Calculated properties

At the r²SCAN level, TaCoNi14 (Amm2) shows an EFG tensor eigenvalue Vzz for Ta of -6.23 ×10²¹ V/m², an electric field gradient asymmetry η at the tantalum nucleus of 0.24, a Ta quadrupolar coupling constant CQ (absolute value) of 478 MHz, a highest pure quadrupole resonance frequency of tantalum of 102 MHz, an EFG tensor eigenvalue Vzz for Co of 1.42 ×10²¹ V/m² and an electric field gradient asymmetry η at the cobalt nucleus of 0.19.
At the r2SCAN+rVV10 level, C15H13NO3 (P-1) shows an enthalpy of formation of -0.1 eV per atom.
At the r2SCAN+rVV10 level, HgInSCl (R3m) shows an in-plane electron effective mass m*ab of 0.55 m_0 and an electron effective mass along [001] of 0.35 m_0.
According to r2SCAN+rVV10, AgGeF6 (C2/m) has an electron mass 5° off the ab-plane normal of 5.9 m_0, an electron effective mass along [010] of 15 m_0 and an electron effective mass in a direction tilted 5 degrees from the a axis of 15 m_0.
At the r²SCAN level, SrAuIn6 (P4/mmm) shows an Au 5d PDOS per atom integrated over occupied states of 9.6, a centre of gravity of the occupied Au 5d states with respect to the Fermi energy of -5.28 eV, an In 5s PDOS per atom integrated over occupied states of 1.1, a centre of gravity of the occupied In 5s states with respect to the Fermi energy of -5.86 eV, an In 5p PDOS per atom integrated over occupied states of 2.2 and a centre of gravity of the occupied In 5p states with respect to the Fermi energy of -3.26 eV.
At the r2SCAN+rVV10 level, TlAuCl4 (thallium tetrachloroaurate) (C2/c) shows an average partial charge on thallium by Bader partitioning of 0.79 e, an average partial charge on gold by Bader partitioning of 0.84 e and an average partial charge on chlorine by Bader partitioning of -0.41 e.
According to r²SCAN, MnPd3Zn2 (Cmmm) has an enthalpy of formation of -0.6 eV per atom.
At the r²SCAN level, Zn3BeS4 (P-43m) shows an electron effective mass m* of 0.26 m_0.
At the r2SCAN+rVV10 level, Cs2Y2PuS6 (C2/m) shows a S 3p PDOS per atom integrated over occupied states of 4.8 and an occupied S 3p band center relative to the valence band maximum of -1.73 eV.
At the r²SCAN level, Mg2FeCoGe2 (Ibam) shows an elastic stiffness C44 of 47.1 GPa, an elastic stiffness C55 of 50.5 GPa and an elastic stiffness C66 of 45.2 GPa.
According to r²SCAN, Ag3AuSeS (I2_13) has an average partial charge on silver by Bader partitioning of 0.38 e, an average partial charge on gold by Bader partitioning of -0.04 e, an average partial charge on selenium by Bader partitioning of -0.47 e and an average partial charge on sulfur by Bader partitioning of -0.64 e.
According to r2SCAN+U+rVV10 shifted to the HSE06 gap, CsMgMnBr5 (C2/c) has a n (λ = 589 nm, E at 15° to a) of 1.79, a refractive index along the b axis at 589 nm of 1.81 and a n(589 nm) at 35° from c of 1.83.
According to r²SCAN, SrNiZn3 (Pm-3m) has a R(450 nm) of 60 %, a R(550 nm) of 45 %, a R(633 nm) of 40 % and a R(650 nm) of 40 %.
At the r2SCAN+rVV10 level, Tl4Y3NpS8 (R-3m) shows a Tl 6s PDOS per atom integrated over occupied states of 1.9, an occupied Tl 6s band center relative to the valence band maximum of -5.04 eV, a Tl 6p PDOS per atom integrated over occupied states of 0.9, an Y 4d PDOS per atom integrated over occupied states of 1.7, a Np 6d PDOS per atom integrated over occupied states of 2.0 and a Np 5f PDOS per atom integrated over occupied states of 4.2.
According to r2SCAN+rVV10, Nd3Au3Bi4 (I-43d) (remark: 4f levels left out) has a calculated bandgap of 0.6 eV.
At the r2SCAN+rVV10 level, LaRuSb3 (Pbcm) shows a ρλ along the worst axis of 107 ×10⁻¹⁶ Ω m².
According to HSE06, SrAg2P4O12 (P4/nbm) has a calculated bandgap of 4.6 eV.
According to r2SCAN shifted to the HSE06 gap, ZnAl2GeN4 (I-42m) has a no(589 nm) of 2.17 and a refractive index n in the crystallographic c direction at λ = 589 nm of 2.18.
At the r2SCAN+rVV10 level, Ca3Pm2UAs6 (C2/m) shows an electron effective mass m* of 12.00 m_0.
According to r²SCAN, MgIr2Si2 (I4/mmm) has an interband contribution to ε2 at 3 eV of 12 and an interband contribution to ε2 at 5 eV of 5.8.
According to r²SCAN, Ag8Zn4In (C2/m) has an enthalpy of formation of 0.0 eV per atom.
According to r2SCAN+U+rVV10, NaV5Br12 (P1) has an enthalpy of formation of -1.2 eV per atom.
According to HSE06, CoAlF6 (P-1) has a calculated smallest valence-to-conduction band separation at the same k-point of 3.97 eV.
According to r²SCAN, Mg4Sn5 (I4/mmm) has an average partial charge on magnesium by Bader partitioning of 1.39 e and an average partial charge on tin by Bader partitioning of -1.11 e.
At the r2SCAN+rVV10 level, RbYNiS3 (P2_1/m) shows a splitting between the top valence band and the next same-spin band of 0.14 eV.
At the r²SCAN level, Cr5Ir6Al (Immm) shows a nearest-neighbour bond length d(Ir–Al) of 2.54 angstrom, a nearest-neighbour bond length d(Cr–Ir) of 2.55 angstrom and a nearest-neighbour spacing d(Cr–Cr) of 2.69 angstrom.
According to r2SCAN+rVV10, MgIn2Po4 (I-42m) has an in-plane electron effective mass m*ab of 0.042 m_0 and an electron effective mass along [001] of 0.10 m_0.
According to r²SCAN, RbCoC4O4 (C2/c) has a ΔE(VB1–VB2) of 0.00 eV.
According to r²SCAN, TiPd12Bi3 (P4/mmm) has a Bi 6p PDOS per atom integrated over occupied states of 3.0 and a centre of gravity of the occupied Bi 6p states with respect to the Fermi energy of -4.63 eV.
At the r²SCAN level, Sc4SnSbN (Cmcm) shows an EFG tensor eigenvalue Vzz for Sn of -2.79 ×10²¹ V/m², an electric field gradient asymmetry η at the tin nucleus of 0.04, an EFG tensor eigenvalue Vzz for Sb of -3.43 ×10²¹ V/m², an electric field gradient asymmetry η at the antimony nucleus of 0.06, a Sb quadrupolar coupling constant CQ (absolute value) of 45.1 MHz and a highest pure quadrupole resonance frequency of antimony of 13.5 MHz.
According to r²SCAN, Cs3Ca2HgF9 (P-3m1) has a V/N of 19 Å³ per atom.
According to r²SCAN, MgTi2 (I4/mmm) has a Ti 3d projected DOS at the Fermi level (states/eV per Ti atom) of 0.59.